First-principles data

Pd3Mo (R-3m, #166) (shear strain of +4.5% between the [1-100] and [11-20] directions) was studied in r2SCAN+rVV10, where its density of states within about 0.2 eV of the Fermi level equals 0.939 states/eV per atom, its mean Fermi velocity equals 4.235 10⁵ m/s, its energy relative to the unstrained cell equals 4.081 meV/atom and its shear stress equals 1.918 GPa.
Within HISS, Al2CuNi (R3m, #160) is found to have a density of states within about 0.2 eV of the Fermi level of 0.239 states/eV per atom.
SnAuMg2 (P4/mmm, #123) was studied in r²SCAN (remark: doubtful), where its density of states within about 0.2 eV of the Fermi level equals 0.298 states/eV per atom.
La3NiAl5 (P-62m) was studied in GGA-PBEsol, where its density of states within about 0.2 eV of the Fermi level equals 0.704 states/eV per atom, its shear modulus (Hill average) equals 36.75 GPa, its Young's modulus (Hill average) equals 93.12 GPa, its elastic constant C11 equals 97.70 GPa, its elastic constant C12 equals 47.41 GPa and its elastic constant C13 equals 51.56 GPa.
Within optB88-vdW, NbHf2C2 (R-3m, #166) is found to have a density of states within about 0.2 eV of the Fermi level of 0.709 states/eV per atom.
Within AM05, Nb2VN3 (Amm2) is found to have a density of states within about 0.2 eV of the Fermi level of 0.169 states/eV per atom.
LaNi2Mg (R-3m) (on the lattice of LaNi2In) was studied in vdW-DF-C09, where its density of states within about 0.2 eV of the Fermi level equals 0.645 states/eV per atom and its mean Fermi velocity equals 3.447 10⁵ m/s.
Within optPBE-vdW, Sc4SnO2Se (P-6m2) is found to have a density of states within about 0.2 eV of the Fermi level of 0.429 states/eV per atom.